Computed values

[PBEsol ΔSCF on r2SCAN+rVV10 geometries] Co(0001) (clean surface), C atom (in C4H4S; bonded to H and C, and to 3 Co of the surface) of reacted thiophene (rearranged), at a coverage of 1.19/nm² (remark: not checked against measurements; other products may be lower): core-level C 1s binding-energy shift (relative to C bonded to H, C and S in gaseous thiophene, after adding the adsorbate-free surface's work function) = -1.77 eV
[PBEsol ΔSCF on r2SCAN+rVV10 geometries] (101)-oriented α-cristobalite SiO2 with a single-silanol surface concentration of 4.9 × 10¹⁴ cm⁻², C atom (in C4H11NSi; bonded to 3 H and Si; one of 2 alike) of the adsorbed product of the step O-SiMe2(NMe2)* + H → O-SiMe2(NMeCH2)* + H2 (earlier: SiMe2(NMe2)2 binds at O-H and loses NMe2 as HNMe2), at a coverage of 0.61/nm² (remark: not checked against measurements; the product may have lower forms): C 1s XPS chemical shift vs. C bonded to 3 H and one Si in gas-phase BDMADMS = 0.35 eV
[PBEsol ΔSCF on r2SCAN+rVV10 geometries] Ru(0001) (clean surface), C atom (bonded to H and 2 C, and to Ru of the surface; one of 3 alike) of intact adsorbed benzene, at a coverage of 0.99/nm² (remark: not checked against measurements): core-level C 1s binding-energy shift (relative to C bonded to H and 2 C in gaseous C6H6, after adding the adsorbate-free surface's work function) = -0.92 eV
[PBEsol ΔSCF on r2SCAN+rVV10 geometries] clean (0001) face of Al2O3 in the alpha phase, C atom (in C5H7O2; bonded to H and 2 C) of reacted acetylacetone (enol) (split into C5H7O2 (on Al) and H (on O)), at a coverage of 0.73/nm² (remark: not checked against measurements; other products may be lower): chemical shift ΔE_b of the C 1s photoelectron line, taking C attached to H and 2 other C in gaseous acetylacetone as zero = -0.35 eV
[PBEsol ΔSCF on r2SCAN+rVV10 geometries] clean TiN(100), C atom (bonded to 3 H and C) of intact adsorbed BuNH2, at a coverage of 0.86/nm² (remark: not checked against measurements; the hole is probably overscreened in this small cell): core-level C 1s binding-energy shift (relative to C bonded to 3 H and C in gaseous BuNH2, after adding the adsorbate-free surface's work function) = -1.54 eV
[PBEsol ΔSCF on r2SCAN+rVV10 geometries] Ir(111)-(2×2) with 0.25 ML of O in fcc sites, C atom (bonded to 3 H and C) of intact adsorbed EtOH, at a coverage of 0.98/nm² (remark: not checked against measurements): core-level C 1s binding-energy shift (relative to C bonded to 3 H and C in gaseous EtOH, after adding the adsorbate-free surface's work function) = -0.67 eV
[r2SCAN ΔSCF on r2SCAN+rVV10 geometries] Cu(111) (clean surface), C atom (bonded to 3 H and O) of intact adsorbed SiMe3(OMe), at a coverage of 1.14/nm² (remark: not checked against measurements): core-level C 1s binding-energy shift (relative to C bonded to 3 H and O in gaseous SiMe3(OMe), after adding the adsorbate-free surface's work function) = -1.10 eV, initial-state part of the C 1s shift (relative to C bonded to 3 H and O in gaseous SiMe3(OMe), after adding the adsorbate-free surface's work function) = 1.22 eV, final-state (screening) part of the C 1s shift (relative to C bonded to 3 H and O in gaseous SiMe3(OMe), after adding the adsorbate-free surface's work function) = -2.32 eV
[PBEsol ΔSCF on r2SCAN+rVV10 geometries] Mo(110)-(2×1)-O (θ = 1/2, 3-fold hollow sites), C atom (bonded to O, and to 2 Mo of the surface) of intact adsorbed CO, at a coverage of 0.89/nm² (remark: not checked against measurements): C 1s binding energy shift relative to C bonded to O in gas-phase CO (work function of the adsorbate-free surface added) = -5.89 eV
[HSE06 ΔSCF on r2SCAN+rVV10 geometries] Si(100)-(2×1), with one OH and one H on each dimer, and every OH on the same side of the row, C atom (in C5H8O2; bonded to H and 2 C) of reacted acetylacetone (enol) (inserted into a surface Si-Si bond), coverage 0.85 per nm² (remark: not checked against measurements; other products may be lower): chemical shift ΔE_b of the C 1s photoelectron line, taking C attached to H and 2 other C in gaseous acetylacetone as zero = -1.50 eV
[HSE06 ΔSCF on r2SCAN+rVV10 geometries] hydroxylated (-111) surface of monoclinic HfO2 with 2.3 terminal and 2.3 bridging OH groups per nm², C atom (bonded to 2 O, and to O and Hf of the surface) of intact adsorbed CO2, at a coverage of 0.76/nm² (remark: not checked against measurements; at best metastable, as a reacted form is lower; less sure, as electrons probably drifted into a level that the hole pulls down): C 1s core-level shift with respect to C bound to 2 O atoms in gaseous CO2 = -2.80 eV
[RPBE ΔSCF on r2SCAN+rVV10 geometries] bare W(110), C atom (in CO; bonded to O, and to 4 W of the surface) of the adsorbed product of the step CoCp(CO)2 → Co(C5H5)(CO)* + CO*, coverage 0.88 per nm² (remark: not checked against measurements; the product may have lower forms): vacuum-referenced C 1s binding-energy shift ΔE_b (adsorbate-free work function φ added) from C attached to O and Co in gaseous (η⁵-C₅H₅)Co(CO)₂ = -3.10 eV
[PBEsol ΔSCF on r2SCAN+rVV10 geometries] a-Si3N4 with 4.3 NH2/nm² and 4.3 NH/nm², C atom (in C3H9Si; bonded to 3 H and Si; one of 3 alike) of the adsorbed product of the step N-H* + SiMe3(NMe2) → N-SiMe3* + HNMe2, at a coverage of 0.86/nm² (remark: not checked against measurements; one small patch, and a learned potential made the glass; the surface is metastable, as it has a lower form; the product may have lower forms): E_B(C 1s) − E_B(C 1s of C bonded to 3 H and one Si in SiMe3(NMe2) gas) = -1.40 eV
[PBEsol ΔSCF on r2SCAN+rVV10 geometries] clean GaN(10-10), C atom (in C2H5S; bonded to 2 H, C and S) of reacted EtSH (split into C2H5S (on Ga) and H (on N)), at a coverage of 1.01/nm² (remark: not checked against measurements; other products may be lower): core-level C 1s binding-energy shift (relative to C bonded to 2 H, C and S in gaseous EtSH) = -1.77 eV
[r2SCAN ΔSCF on r2SCAN+rVV10 geometries] bare Pnma-NiSi(010) (shortest cell edge along b), C atom (bonded to H and 2 C, and to Si of the surface) of intact adsorbed MgCp2, at a coverage of 0.89/nm² (remark: not checked against measurements; the thin slab distorts; the surface is metastable, as it has a lower form; partly dissociated, with a bond stretched by over 18%; at best metastable, as a reacted form is lower): core-level C 1s binding-energy shift (relative to C bonded to H, 2 C and Mg in gaseous MgCp2, after adding the adsorbate-free surface's work function) = -0.88 eV, initial-state part of the C 1s shift (relative to C bonded to H, 2 C and Mg in gaseous MgCp2, after adding the adsorbate-free surface's work function) = 1.48 eV, final-state (screening) part of the C 1s shift (relative to C bonded to H, 2 C and Mg in gaseous MgCp2, after adding the adsorbate-free surface's work function) = -2.36 eV
[r2SCAN ΔSCF on r2SCAN+rVV10 geometries] bare Rh(111), C atom (bonded to O and 2 C, and to Rh of the surface; C-O 1.40 Å, C-C 1.44 to 1.50 Å, C-surface Rh 2.12 Å) of intact adsorbed acetylacetone (enol), coverage 1.01 per nm² (remark: not checked against measurements): core-level C 1s binding-energy shift (relative to C bonded to O and 2 C in gaseous Hacac, 1.31, 1.38 and 1.49 Å from its heavy neighbours, after adding the adsorbate-free surface's work function) = -2.02 eV, initial-state part of the C 1s shift (relative to C bonded to O and 2 C in gaseous Hacac, 1.31, 1.38 and 1.49 Å from its heavy neighbours, after adding the adsorbate-free surface's work function) = 1.04 eV, final-state (screening) part of the C 1s shift (relative to C bonded to O and 2 C in gaseous Hacac, 1.31, 1.38 and 1.49 Å from its heavy neighbours, after adding the adsorbate-free surface's work function) = -3.06 eV
[PBEsol ΔSCF on r2SCAN+rVV10 geometries] bare, unpassivated amorphous InGaZnO4, C atom (in C2H5; bonded to 3 H and C) of reacted InEt3 (split into C4H10In (on O) and C2H5 (on In)), at a coverage of 0.86/nm² (remark: not checked against measurements; one small patch, and a learned potential made the glass; other products may be lower): core-level C 1s binding-energy shift (relative to C bonded to 3 H and C in gaseous InEt3) = 0.44 eV
[PBEsol ΔSCF on r2SCAN+rVV10 geometries] clean AlN(10-10), C atom (in CH3; bonded to 3 H, and to Al of the surface) of reacted SiHMe3 (split into C2H7Si (on Al and N) and CH3 (on Al)), at a coverage of 1.08/nm² (remark: not checked against measurements; other products may be lower): core-level C 1s binding-energy shift (relative to C bonded to 3 H and Si in gaseous SiHMe3) = -1.90 eV
[RPBE ΔSCF on r2SCAN+rVV10 geometries] clean RuAl(110), C atom (in CH3AlCl; bonded to 3 H and Al) of reacted AlMeCl2 (split into CH3AlCl (on Ru) and Cl (on Al and Ru)), at a coverage of 1.00/nm² (remark: not checked against measurements; other products may be lower): core-level C 1s binding-energy shift (relative to C bonded to 3 H and Al in gaseous AlMeCl2, after adding the adsorbate-free surface's work function) = -2.57 eV